formula, symmetry, method, formation energy of the most stable exchange antisite pair [eV]
orthorhombic Fe₃Co₅, Cmmm, DFT (r2SCAN), -0.03